First-principles data

r2SCAN+rVV10 run on free-standing TiO₂(001) thin film (rutile, P42/mnm, 10 cation layers), (2×2) surface cell of 84 Å², 8 HF adsorbed per side (remark: not checked against measurements; sensitive to the arrangement of H) finished: mean bond length of OH bound to 2 cations (at the face with the lower vacuum level) = 2.00 Å, mean Bader charge of OH bound to 2 cations (at the face with the lower vacuum level) = -0.59 e, mean bond length of H2O bound to 1 cation (at the face with the lower vacuum level) = 2.11 Å, mean Bader charge of H2O bound to 1 cation (at the face with the lower vacuum level) = 0.08 e